First-principles data

Within r²SCAN, a vacancy of O next to interstitial H in monoclinic HfO2 (space group P21/c) (in its lowest form at each charge) (remark: the supercell may bias an open shell's anisotropy; not checked against measurements) is found to have a strain derivative of the defect formation energy, dE_f/dε, for biaxial tension in the (001) plane, q = -2, E<sub>F</sub> at the VBM of -134 meV/% and a dE^f/dε under [100] uniaxial tension, charge state -2, E<sub>F</sub> = E<sub>V</sub> of -115 meV/%.